| crystal | symmetry | system | functional | remark | result |
|---|---|---|---|---|---|
| Ag2NiAu | P4/mmm | at 3 GPa | r²SCAN | doubtful: the average over energy may be far from the value at the Fermi level itself, and can even change the other way | DOS near E_F (about ±0.2 eV) 0.574 states/eV per atom |
| HfNbZn6 | P4/mmm, #123 | - | HSE12s | - | theoretical band gap 0.00 eV |
| At2Sn | R-3m, #166 | - | HSE | - | theoretical band gap 1.54 eV |
| ordered Hg0.5Cd0.5Te | P-4m2, #115 | - | MACE-MPA-0 (machine-learned potential) | - | cell volume per atom 36.9 Å³/atom |
| ScTe | P6_3/mmc, #194 | biaxial ε_∥ = +2%, (0001) plane | MACE-MPA-0 (machine-learned potential) | - | strain energy per atom 3.881 meV/atom; mean in-plane normal stress in the tension-positive convention 1.229 GPa |
| ordered CuZn0.5Cd0.5GaS3 | P1, #1 | biaxial ε_∥ = +1.2%, (001) plane | HSE | - | theoretical band gap 1.60 eV |
| BaMn2NP | Cmcm, #63 | - | PBEsol+DMFT | not the ground state | largest paramagnetic-state d-shell local moment at long times 2.326 μB; largest instantaneous d-shell magnetic moment 2.903 μB |
| Bi2O7Ta2 | Fd-3m, #227 | - | r²SCAN | - | cell volume per atom 13.9 Å³/atom |
| GaMg2N4Sb | Pmc2_1, #26 | - | vdW-DF2 | - | average electron effective mass 0.17 m0 |
| Cu4La3Sn4 | I-43m, #217 | - | SevenNet-l3i5 (machine-learned potential) | - | cell volume per atom 23.2 Å³/atom |
| Pb2MgZn3S6 | Pm | - | r²SCAN | - | ΔE_f -0.92 eV per atom |
| CaFeNiSi2 | C2, #5 | - | r2SCAN+rVV10 | - | cell volume per atom 14.9 Å³/atom |
| O6ScSr2Ta | P4/mmm, #123 | - | GGA-PBEsol | - | theoretical band gap 1.32 eV |
| Co7Ge | Pmm2, #25 | - | MS1 | - | magnetic moment per atom 1.42 μB/atom |
| S3Se2TeZn6 | R3m, #160 | +1.5% [0001]/[1-100] shear strain | PET-OMat-S (machine-learned potential) | - | strain energy per atom 0.381 meV/atom; σ_shear 0.358 GPa |
| Kr | Fm-3m, #225 | - | rVV10 | - | cell volume per atom 42.5 Å³/atom |
| H5IrSr2 | I4mm, #107 | - | r²SCAN | - | cell volume per atom 13.9 Å³/atom |
| Pb2S3Sn | Pmmn, #59 | biaxial ε_∥ = +0.5%, (001) plane | DFT-LDA | - | cell volume per atom 25.0 Å³/atom |
| BaCa2Hg4 | Immm, #71 | - | r²SCAN | - | DOS near E_F (about ±0.2 eV) 0.692 states/eV per atom |
| Cs2F6Ru | P-3m1, #164 | - | PBEsol+SOC | - | magnetic moment per atom 0.22 μB/atom |
| PdCuSn6 | P-1 | - | PET-OMat-S (machine-learned potential) | - | ΔE_f -0.08 eV per atom |
| beta-SiZr | Cmcm, #63 | -3% strain along [001], no Poisson relaxation | HSE | - | DOS near E_F (about ±0.2 eV) 0.217 states/eV per atom; average v_F 6.088 10⁵ m/s; strain energy per atom 13.99 meV/atom; applied uniaxial stress (σ > 0 for tension) -8.851 GPa |
| B2In4P5Sb | P3m1, #156 | - | GGA-PBEsol | doubtful | DOS near E_F (about ±0.4 eV) 0.149 states/eV per atom |
| Cd2H6Sr | C2/m, #12 | - | r²SCAN | - | cell volume per atom 16.3 Å³/atom |